[r2SCAN+rVV10] C7H7NO3S (space group P-1, #2): first-order pressure coefficient of the electronic gap = -111 meV/GPa, theoretical bandgap volume deformation potential α_V = 1.54 eV, theoretical direct band gap deformation potential ∂E_g,dir/∂ln V = 1.42 eV, hydrostatic bulk modulus = 13.9 GPa